First-principles data

hexagonal GaN, Sn_Ga–Ca_Ga center, charge +1, spin 1/2, about C1 symmetry, nucleus: N with 4 Ga at 1.92 to 1.96 Å, 2.87 Å from the atom with the most spin / DD-PBE0 on HSE06 geometries / isotropic part of the nitrogen-14 hyperfine tensor 3.40 MHz / dipolar hyperfine coupling T of ¹⁴N (A∥ = A_iso + 2T) 3.70 MHz / ¹⁴N quadrupole coupling constant e²qQ/h 0.27 MHz / N↑ − N↓ in the atom's Voronoi cell 0.066 electrons
gaseous Ru(CO)3(tBu-dad), name: tricarbonyl(1,4-di-tert-butyl-1,4-diazabutadiene)ruthenium / binary-encounter-Bethe (BEB) theory on G0W0 levels//ωB97X-D3(BJ) (remark: not checked against measurements) / total electron-impact ionization cross section at 50 eV 45.3 Å² / total electron-impact ionization cross section at 70 eV 48.3 Å² / total electron-impact ionization cross section at 100 eV 47.5 Å² / total electron-impact ionization cross section at 200 eV 38.3 Å² / total electron-impact ionization cross section at 500 eV 22.7 Å² / total electron-impact ionization cross section at 1000 eV 13.9 Å²